Computed values

PBEsol on HSE06 geometries predicts that the germanium-hydrogen pair (Ge_{Al}–H_{i}) in wurtzite AlN (charge -1, spin 1/2, about Cs symmetry, nucleus: Al with 4 N at 1.84 to 1.91 Å, 3.3 Å from the atom with the most spin, mean of 2 alike) (remark: this charge is never the stable one) has a quadrupole coupling constant CQ(²⁷Al) of -4.69 MHz and a Voronoi spin population of the atom of 0.005 electrons. r²SCAN with semicore states predicts that a Zn atom (bonded to 5 O at 2.02 to 2.29 Å) in amorphous In-Zn oxide (In:Zn = 1:5) (defect-free, quenched sample 3) (remark: such values missed their lab check; a learned potential made the glass) has a ⁶⁷Zn C_Q of 11.2 MHz. r²SCAN on r²SCAN+rVV10 geometries gives the reaction Si-O + H2S → Si-SH + H-O of one molecule with one Si-O bond in organosilicate glass (SiCOH) with CH3/Si = 1/3 (Si30C10O55H30 model) (lowest found in a search over such bonds) (remark: the same calculation in r2SCAN+rVV10 missed its lab check on reaction energies; the glass is a bond-switching model) an energy of the product minus that of the free molecule plus the empty glass of 0.19 eV. LAK with a full core hole on r²SCAN geometries gives an O atom (neighbours Ga at 1.91 Å (which has 5 O), In at 2.12 Å (6 O), In at 2.13 Å (5 O); 2.78 Å from the defect) at an O vacancy (charge 0; the missing O was bonded to 1 In and 2 Ga; nearest metals In at 1.5 Å, Ga at 1.8 Å, Ga at 2.5 Å, Ga at 3.4 Å and Ga at 3.7 Å) in amorphous In-Ga oxide (In:Ga = 1:5) (1 eV broadening, energy scale calibrated to ZnO's measured peak) (remark: not checked against measurements; a learned potential made the glass) a σ_peak (O K-edge absorption, 1st of 4 peaks) of 1.12 Mb, an O K-edge XAS peak cross-section (peak 2 of 4) of 0.81 Mb, an O K-edge XAS peak height (absolute cross section, 3rd of 4 peaks) of 0.62 Mb and a σ_abs at the 4th of 4 O K-edge maxima of 0.54 Mb. HSE06 on r²SCAN+rVV10 geometries predicts that 2H-WSe2 (P63/mmc) with Mo on 4.17% of the W sites (6.7×10²⁰ cm⁻³) (bulk layered crystal, periodic array of neutral dopants, at the undoped r2SCAN+rVV10 lattice, no spin-orbit coupling) (remark: not checked against measurements) has a free carriers per dopant in the host bands of 0.00, a calculated host Eg without dopants of 1.497 eV and a calculated doped-supercell band gap (filled to empty bands, sampled k-points) of 1.489 eV. HSE06 gives carbon replacing oxygen (C_{O}) in β-Ga2O3 (charge -1, spin 1/2, on the O site with 3 Ga at a mean 1.87 Å, about Cs symmetry) a total spin population on the C atoms of 0.81 electrons, a total spin population on the Ga atoms of 0.04 electrons and a total spin population on the O atoms of 0.15 electrons. r²SCAN+rVV10 predicts that a (001) superlattice of perovskite SrTiO3 and SrZrO3 (2 and 2 cation planes in turn, stress-free, space group Pmc21) (remark: not checked against measurements) has a fractional contribution of oxygen to the valence band edge of 0.97, a fraction of Ti character at the bottom of the conduction band of 0.84 and a fraction of O character at the bottom of the conduction band of 0.12. finite-field PBEsol gives those unreacted O-H bonds that were held in place (3 per cell) around the step O-H* + MoO2Cl2 → O-MoO2Cl* + HCl on hydroxyl-covered wurtzite-type ZnO(0001) with 5.6 bridged OH groups per nm² (1.1 nm² cell) (remark: not checked against measurements; the slab has an unscreened polarization field; each bond is taken as a local mode) a total infrared stretching intensity before the reaction step, polarised perpendicular to the surface of 5 km/mol. PBEsol at r²SCAN's lattice gives the titanium-hydrogen pair (Ti_{Hf}–H_{i}) in ordered Hf0.5Zr0.5O2 (space group Pc) (polar orthorhombic phase, Hf and Zr in alternate (001) planes, charge -3, C1 symmetry, local vibrational mode: the 3rd highest of 3) a harmonic vibrational frequency of 1004 1/cm. ωB97M-V//r²SCAN+rVV10 predicts that the etch step (*O)2Si(OH)2 + HF(g) → (*O)SiF(OH)2 + *OH (HF breaking the Si-O back bond) on a-SiO2 with 4.1 OH/nm² (at a site where one Si atom starts bonded to O at 1.60, O at 1.63, O at 1.64, O at 1.64 Å, 1.45 nm² cell) (remark: r2SCAN+rVV10 missed its lab check on barriers; one patch of a glass that a learned potential made; one site of one small amorphous model; the surface is metastable, as it has a lower form) has a barrier height measured from the adsorbed state of 1.15 eV and a reverse barrier of 0.98 eV. r2SCAN predicts that an O atom (of a hydroxyl; neighbours Ga at 1.86 Å (which has 5 O), In at 2.24 Å (6 O); H at 0.996 Å; 1.0 Å from the defect) at interstitial H (charge +1; as a hydroxyl; nearest metals Ga at 2.4 Å, In at 2.6 Å, In at 2.8 Å, In at 2.9 Å and Zn at 3.2 Å) in amorphous InGaZnO_x (In/Ga/Zn molar ratio 10/1/1) (remark: not checked against measurements; a learned potential made the glass; includes a lasting rearrangement of the glass; without the cell's charged background, about 0.2 eV higher per unit of positive charge; with the core hole its sign may differ) has an O 1s binding energy shift in the initial-state approximation, relative to the O mean in the pristine film of 0.65 eV and an initial-state chemical shift of the O 1s XPS binding energy from the same atom's defect-free value of 1.08 eV. HISS predicts that rhenium replacing cadmium (Re_{Cd}) in sphalerite-type CdTe (net spin 0 μB at charge +1 and 1 μB at charge 0, in a metastable form at charge 0) (remark: a lower electronic state was found; from an extrapolated curve; such barriers missed their lab check, and real ones can be far lower) has a classical e⁻ capture barrier (CCD curve crossing, q_initial = +1) of 0.04 eV. LAK on r²SCAN geometries predicts that an O atom (bonded to 2 In and 1 Ga; 3.17 Å from the defect) at interstitial H (charge -1; as H on metal; nearest metals In at 1.9 Å, In at 2.0 Å, In at 3.0 Å, Zn at 3.5 Å and Zn at 3.6 Å) in amorphous InGaZnO_x (In/Ga/Zn molar ratio 2/1/3) (remark: such values missed their lab check; a learned potential made the glass; usually not the lowest form at this charge; includes a lasting rearrangement of the glass) has an electric quadrupole coupling constant C_Q of the O-17 nucleus of 4.14 MHz. DD-PBE0 on HSE06 geometries predicts that the tin-tantalum pair (Sn_{Hf}–Ta_{Hf}) in monoclinic HfO2 (charge 0, spin 1/2, about C1 symmetry, nucleus: Ta with 7 O at 1.92 to 2.21 Å, part of the defect, 3.45 Å from the atom with the most spin) (remark: this charge is never the stable one) has a Voronoi spin population of the atom of 0.088 electrons. B3LYP-D4/C-PCM predicts that the intermediate in the aqueous cleavage of the Si-C bond of Si(OH)2F-CH3 (a cluster model of a low-k organosilicate) by HF with H3O⁺ (3 further explicit waters, etchant at 1 mol/L, its parts already together, associative path; at this point: adduct) has a Si–C_LG distance (LG: leaving group) of 1.864 Å. r2SCAN gives a free-standing [110] nanowire (d = 1.04 nm) of C1 Ta1 (space group Fm-3m) (24 atoms per repeat, as Ta12C12, 300 K, current along the wire) (remark: not checked against measurements; another spin state competes) a ballistic conductance at -0.2 eV relative to the Fermi level of 8.29 G₀, a ballistic conductance at -0.1 eV relative to the Fermi level of 5.48 G₀, a ballistic conductance at +0.1 eV relative to the Fermi level of 4.89 G₀ and a ballistic conductance at +0.2 eV relative to the Fermi level of 5.05 G₀. HSE06 on r²SCAN geometries predicts that an O atom (bonded to 2 In and 2 Zn; 3.66 Å from the defect) at an O vacancy (charge 0; the missing O was bonded to 2 In and 1 Zn; nearest metals In at 1.6 Å, Zn at 1.6 Å, In at 2.1 Å, Zn at 2.9 Å and Zn at 3.2 Å) in amorphous In-Zn oxide (In:Zn = 1:2) (remark: such values missed their lab check; a learned potential made the glass) has an electric quadrupole coupling constant C_Q of the O-17 nucleus of 4.14 MHz. r2SCAN gives an O atom (bonded to 2 Ga and 1 Zn; 2.83 Å from the defect) at an O vacancy holding two H (charge 0; as two H on metals; the missing O was bonded to 1 Ga and 3 Zn; nearest metals Zn at 2.0 Å, Ga at 2.2 Å, Zn at 2.3 Å, Zn at 2.3 Å and Ga at 3.3 Å) in amorphous GaZnO_x (Ga/Zn = 1/2) (remark: not checked against measurements; a learned potential made the glass; with the core hole its sign may differ) an O 1s binding energy shift in the initial-state approximation, relative to the O mean in the pristine film of 0.02 eV and an initial-state chemical shift of the O 1s XPS binding energy from the same atom's defect-free value of 0.23 eV. harmonic transition-state theory on r²SCAN+rVV10//rev-vdW-DF2 predicts that the reaction Ir(MeCp)(cod)* → Ir(cyclo[C(CH2)CHCHCHCH])(cod)* + H* on Ir(211) precovered with 5.5 H per nm² (1.82 nm² cell, cod: 1,5-cyclooctadiene) (remark: the same calculation in rev-vdW-DF2 missed its lab check on clean surfaces' barriers; an adsorbate's ring lies on the surface, and has nearly left its metal; the barrier may be far too high, as the path may not begin at the reactant's lowest pose; may be too fast, as any rise to the separated fragments isn't counted) has a log10 of the forward rate coefficient in s⁻¹ at 200 °C of 6.7, a log10 of the forward rate coefficient in s⁻¹ at 300 °C of 7.7 and a log10 of the forward rate coefficient in s⁻¹ at 400 °C of 8.3. HISS gives near-interface C dangling bond (Si3 backbonds) + NH2, SiO2 on polar 4H-SiC (1.0 Å into the 4H-SiC from interface 2, the C face, (000-1), of 4H-SiC against SiO2) (remark: one site in one model; a lower structure may be missing; its depth differs with its charge; the same calculation in HSE06 missed its lab check) a +1/0 trap level above the valence band edge of 4H-SiC of 0.76 eV. r²SCAN+rVV10 gives one B atom on free-standing single-layer 1H-MoS2 bearing one top-face O-for-S substitution (where it lands from above) (remark: bonds of the sheet break open) a signed height above the sheet's mid-plane of 2.67 Å, a q_Bader(B) of 0.91 e, a site-projected magnetic moment of B inside its PAW sphere of 0.02 Bohr magnetons, a minimum B(guest)–O(sheet) distance of 1.30 Å, a largest atomic shift in the 2D host lattice of 0.42 Å and a net spin magnetisation of 1 Bohr magnetons. HSE06 on r²SCAN geometries gives a Ga atom (neighbours O at 1.88, 1.91, 1.91 and 2.00 Å; H at 1.69 Å; nearest metal Zn at 2.91 Å; 1.69 Å from the defect) at interstitial H (charge -1; as H on metal; nearest metals Ga at 1.7 Å, In at 2.1 Å, In at 2.1 Å, In at 2.9 Å and Ga at 3.2 Å) in amorphous InGaZnO_x (In/Ga/Zn molar ratio 3/2/1) (remark: such values missed their lab check; a learned potential made the glass; usually not the lowest form at this charge) a ⁷¹Ga quadrupole coupling constant (C_Q) of -17.0 MHz and an asymmetry parameter η of the electric field gradient tensor of 0.40. LDA predicts that tetragonal (P42/nmc) HfO2 with S on 6.25% of the anion sites (stress-free, Hf32O60S4 cell) (remark: not checked against measurements; the tetragonal cell is distorted, and is tetragonal only on average) has a calculated electronic band gap (counting any defect levels) of 2.93 eV. r2SCAN gives platinum replacing indium (Pt_{In}) in ordered In0.25Al0.75P (space group P-43m) (an ordered alloy) a minimum Pt–P interatomic distance in charge state +2 of 2.34 Å, an off-centre displacement of the Pt atom at charge +2 of 0.04 Å, a minimum Pt–P interatomic distance in charge state -2 of 2.37 Å and an off-centre displacement of the Pt atom at charge -2 of 0.01 Å. r2SCAN predicts that the beryllium-calcium pair (Be_{Ga}–Ca_{Ga}) in wurtzite GaN (net spin 1 μB at charge +1 and 0 μB at charge 0) (remark: one charge would lose its carrier to a band; such values missed their lab check) has a ħΩ (charge +1, +1/0 configuration coordinate) of 42 meV, a relaxation energy in charge state 0, from the equilibrium geometry of charge state +1 of 0.94 eV, a Huang–Rhys factor in charge state 0, starting from the geometry of charge state +1 of 21, a ħΩ (charge 0, +1/0 configuration coordinate) of 42 meV and a spectral width of the emission at T = 0 K (e⁻ capture, initial q = +1) of 0.54 eV. RPBE//r²SCAN+rVV10 gives the etch step *OH + *OH → *O + H2O(g) (H2O forming from OH and a neighbouring OH; once the site has reacted with 2 HBr) on bare RuO2(110) (1.18 nm² cell) (remark: not checked against measurements; a better way to the gas may need less; its electronic state is in doubt; r2SCAN+rVV10's magnetism here may be an artefact; the initial surface may have a lower form) an overall barrier including desorption (largest rise from any state to a later one) of 1.92 eV. PBEsol gives layered hexagonal (held flat) GaN with Be on 16.7% of the cation sites and Zr on 16.7% of the cation sites (stress-free, one quasi-random Ga32Be8Zr8N48 cell) (remark: not checked against measurements) an a of 3.304 Å and a c lattice parameter of 4.753 Å. r²SCAN with semicore states predicts that an O atom (bonded to 1 In and 2 Ga at 1.86 to 2.15 Å) (the lower in coupling of 2 such) in amorphous InGaO_x (In/Ga = 2/1) (defect-free, quenched sample 4) (remark: such values missed their lab check; a learned potential made the glass) has an electric quadrupole coupling constant C_Q of the O-17 nucleus of 5.90 MHz. RPBE//rev-vdW-DF2 predicts that Ru(dmbd)(CO)3* → Ru(CH3C(CH2)C(CH2)CH2)(CO)3* + H* on Ru(10-15) at 5.9 NH per nm² precoverage (1.69 nm² cell, dmbd: 2,3-dimethylbutadiene) (remark: the barrier may be far too high, as the path may not begin at the reactant's lowest pose; the layer rearranges into a higher form than its reference, and a lower one may exist; the search may have missed a lower arrangement of the layer; further bonds break past the saddle) has an ETS relative to the gas-phase reactant of 0.25 eV. HISS predicts that hydrogen at an interstitial site (H_{i}) in 3C-GaP (net spin 0 μB at charge +1 and 1 μB at charge 0, in a metastable form at charge +1) (remark: one charge is never the lowest (negative U); such barriers missed their lab check, and real ones can be far lower) has a Marcus activation energy for electron capture by the defect in charge state +1 of 0.26 eV, a classical hole-capture energy barrier from the crossing of the configuration-coordinate curves, initial charge 0 of 1.28 eV and a ΔEb for h⁺ capture (Marcus), initial charge state 0 of 0.54 eV. r2SCAN gives Al3 Ta1 (space group I4/mmm) (D022 structure, in uniaxial strain normal to (001), lateral lattice held) an interatomic distance of the most elongated Ta-Al neighbor pair at 15% strain in tension of 3.105 Å. r2SCAN predicts that decohesion at a (001) layer of vanadium atoms substituting for molybdenum in Mo1 Si2 (space group I4/mmm) (C11b structure, 2.44 V per nm² or 1 per 4 primitive cells of the plane, neutral cell, cut between atomic planes 1.33 Å apart, with Si outermost on both sides) has a traction at a rigid opening displacement of 0.25 Å of 26.6 GPa, a traction at a rigid opening displacement of 0.45 Å of 33.6 GPa, a traction at a rigid opening displacement of 0.58 Å of 34.5 GPa, a traction at a rigid opening displacement of 0.65 Å of 34.3 GPa, a traction at a rigid opening displacement of 0.9 Å of 31.1 GPa and a traction at a rigid opening displacement of 1.4 Å of 19.0 GPa.